## α-cristobalite SiO2(101) with a single-silanol surface concentration of 4.9 × 10¹⁴ cm⁻², reaction O-H* + SiHMe(OEt)2 → O-SiHMe(OEt)* + EtOH (first ligand exchange), cell area 1.63 nm²
r2SCAN+rVV10 results
remark: this method missed its lab check on barriers
activation barrier (from the adsorbed state): 1.18 eV
transition-state energy (relative to the separated reactants): 0.09 eV
reverse barrier (from the adsorbed products): 1.15 eV
overall barrier (largest rise from any state to a later one, desorption included): 1.18 eV